* cubic AlSc (Pm-3m), Ga diffusion via vacancies, starting from Ga on Sc's site and a vacancy of Sc, whose lowest pair has Ga moved to Al's site: PBEsol on r2SCAN geometries (remark: not checked against measurements; the host rearranges differently round the pair and the lone vacancy) binding energy of the solute–vacancy pair (positive values mean binding) 0.41 eV